Simulation summary

formula	case	theory	remark	In 3d XPS binding energy shift vs. the mean over In atoms in the defect-free film [eV]
InGaZnO4 in the amorphous phase	In atom (with a share of the trapped electrons; neighbours O at 2.10, 2.28 and 2.30 Å; nearest metal Zn at 2.63 Å; 2.08 Å from the defect) at an O vacancy holding one H (charge -1; as H on metal; the missing O was bonded to 2 In and 2 Zn; nearest metals Zn at 1.8 Å, Zn at 2.0 Å, In at 2.1 Å, In at 2.6 Å and Zn at 3.8 Å)	r²SCAN ΔSCF	not checked against measurements; a learned potential made the glass; it may ionize in a larger cell; metals trap two of the electrons, and in HSE06 such forms are almost never as stable as charge +1; without the cell's charged background, about 0.2 eV higher per unit of positive charge	-0.68
amorphous indium-zinc oxide (5:1 In:Zn)	In atom (neighbours O at 2.04, 2.11, 2.31 and 2.39 Å; H at 1.78 Å; nearest metal In at 3.23 Å; 1.78 Å from the defect) at an O vacancy holding one H (charge +1; as H on metal; the missing O was bonded to 3 In; nearest metals In at 2.1 Å, In at 2.3 Å, In at 2.4 Å, Zn at 3.1 Å and In at 3.8 Å)	HSE06 ΔSCF on r²SCAN geometries	not checked against measurements; a learned potential made the glass; without the cell's charged background, about 0.2 eV higher per unit of positive charge	0.47
amorphous In-Ga oxide (In:Ga = 2:1)	In atom (neighbours O at 2.06, 2.13, 2.14, 2.20 and 2.24 Å; nearest metal Ga at 3.05 Å; 2.21 Å from the defect) at an O vacancy (charge +2; the missing O was bonded to 1 In and 2 Ga; nearest metals Ga at 2.1 Å, In at 2.2 Å, Ga at 2.6 Å, Ga at 2.8 Å and In at 3.6 Å)	HSE06 ΔSCF on r²SCAN geometries	not checked against measurements; a learned potential made the glass; includes a lasting rearrangement of the glass; without the cell's charged background, about 0.2 eV higher per unit of positive charge	0.59
amorphous In-Ga-Zn oxide (In:Ga:Zn = 3:2:1)	In atom (with a share of the trapped electrons; neighbours O at 2.16, 2.22, 2.22 and 2.29 Å; nearest metal Zn at 3.01 Å; 1.89 Å from the defect) at an O vacancy (charge 0; the missing O was bonded to 3 In and 1 Zn; nearest metals In at 1.9 Å, Zn at 1.9 Å, In at 2.1 Å, In at 3.2 Å and Zn at 3.5 Å)	HSE06 ΔSCF on r²SCAN geometries	not checked against measurements; a learned potential made the glass; it may ionize in a larger cell	-0.66
amorphous indium-zinc oxide (2:1 In:Zn)	In atom (with a share of the trapped electrons; neighbours O at 2.15, 2.23, 2.25 and 2.37 Å; nearest metal In at 3.02 Å; 3.83 Å from the defect) at interstitial H (charge -1; as a hydroxyl; nearest metals In at 2.6 Å, In at 2.8 Å, In at 2.8 Å, In at 2.8 Å and In at 3.2 Å)	HSE06 ΔSCF on r²SCAN geometries	not checked against measurements; a learned potential made the glass; it may ionize in a larger cell; metals trap two of the electrons, and in HSE06 such forms are almost never as stable as charge +1; includes a lasting rearrangement of the glass; without the cell's charged background, about 0.2 eV higher per unit of positive charge	-0.10
amorphous indium-gallium oxide (1:2 In:Ga)	In atom (neighbours O at 2.02, 2.07, 2.28, 2.28, 2.32 and 2.56 Å; nearest metal In at 3.07 Å; 3.96 Å from the defect) at an O vacancy (charge +2; the missing O was bonded to 1 In and 3 Ga; nearest metals Ga at 1.8 Å, Ga at 2.3 Å, In at 2.8 Å, Ga at 3.2 Å and Ga at 3.5 Å)	r²SCAN ΔSCF	not checked against measurements; a learned potential made the glass; without the cell's charged background, about 0.2 eV higher per unit of positive charge	0.28